Calculated properties

HSE06 + spin-orbit coupling gives mobile holes (h⁺) in GeTe (germanium monotelluride) (Pnma, #62) an absolute Seebeck coefficient S(T = 600 K) at doping level N = 1e+18 cm⁻³ of 364 μV/K, an absolute Seebeck coefficient S(T = 600 K) at doping level N = 1e+19 cm⁻³ of 319 μV/K, an absolute Seebeck coefficient S(T = 600 K) at doping level N = 1e+20 cm⁻³ of 148 μV/K and an absolute Seebeck coefficient S(T = 600 K) at doping level N = 1e+21 cm⁻³ of 53 μV/K. r²SCAN+rVV10 gives CdBeTe2 (Pna21) (at 300 K) a third-order anharmonic force in classically sampled thermal configurations as a percent of the harmonic force of 21, a % of heat-carrying phonon scattering from 4ph processes of 12 and a coherences' conductivity κ_C as a percentage of total lattice thermal conductivity of 1. DFT-r2SCAN gives Hf1 N2 Zn1 (P3m1, #156) a u_rms of Zn along c at 298 K of 0.060 angstrom, an rms thermal displacement of Zn atoms normal to the c axis at 298 K of 0.092 angstrom, a u_rms of Hf along c at 298 K of 0.068 angstrom, an rms thermal displacement of Hf atoms normal to the c axis at 298 K of 0.056 angstrom, a u_rms of N along c at 298 K of 0.063 angstrom and an rms thermal displacement of N atoms normal to the c axis at 298 K of 0.065 angstrom. r²SCAN + spin-orbit coupling gives mobile holes (h⁺) in Ge2 O7 Sr1 Ti1 (C2, #5) an absolute Seebeck coefficient S(T = 300 K) at doping level N = 1e+18 cm⁻³ of 666 μV/K, an absolute Seebeck coefficient S(T = 300 K) at doping level N = 1e+19 cm⁻³ of 469 μV/K, an absolute Seebeck coefficient S(T = 300 K) at doping level N = 1e+20 cm⁻³ of 276 μV/K and an absolute Seebeck coefficient S(T = 300 K) at doping level N = 1e+21 cm⁻³ of 122 μV/K. DFT-r2SCAN predicts that pyrochlore yttrium iridate has a root-mean-square displacement of Y along one axis at 298 K of 0.071 angstrom, a root-mean-square displacement of Ir along one axis at 298 K of 0.048 angstrom and a root-mean-square displacement of O along one axis at 298 K of 0.071 angstrom. r²SCAN+rVV10 predicts that Ba6 Se5 Te1 (C2/m, #12) (at 300 K) has a third-order anharmonic force in classically sampled thermal configurations as a percent of the harmonic force of 20 and a % of heat-carrying phonon scattering from 4ph processes of 13. r²SCAN+U gives O4 V1 Zr1 (I41/a, #88) (remark: has imaginary modes) a most negative phonon frequency of -73 1/cm, a highest phonon frequency ω_max of 834 1/cm and a highest Γ-point LO phonon wavenumber of 806 1/cm. r²SCAN+U gives Ba2 Co1 O7 Si2 (P-421m, #113) (at 600 K) a 50% thermal conductivity accumulation frequency at 100 nm grain size of 48 1/cm and a 90% thermal conductivity accumulation frequency at 100 nm grain size of 254 1/cm.